[Au(CH₃N₅)(OH)₂(H₂O)]⁺ in aqueous solution, square planar, singlet, ligand bound by 1 ring N, protonated at ring N; ligand, in any protonation state: 5-aminotetrazolate by B3LYP-D4/C-PCM with no outer waters -> max. harmonic vib. freq. 3754 cm⁻¹
[Fe(C₆H₁₂NO₄)(H₂O)₂]2+ (solvent: water), distorted octahedral, sextet, ligand bound by 2 alcohol OH, 1 amine N and 1 carboxyl O, protonated at coordinated alcohol O ×2; ligand, in any protonation state: bicinate by B3LYP-D4/C-PCM with no outer waters -> max. harmonic vib. freq. 3817 cm⁻¹
[Cr(NO₃)(OH)(H₂O)₄]⁺ in aqueous solution, octahedral, quartet, ligand bound by 1 O; ligand, in any protonation state: nitrate by B3LYP-D4/C-PCM with no outer waters (remark: a structure keeps a stray imaginary mode) -> max. harmonic vib. freq. 3798 cm⁻¹
[AsO(C₆H₄O₂)]⁻ in aqueous solution, trigonal pyramidal, singlet, ligand bound by 2 phenolic O; ligand, in any protonation state: catecholate by B3LYP-D4/C-PCM with no outer waters -> max. harmonic vib. freq. 3198 cm⁻¹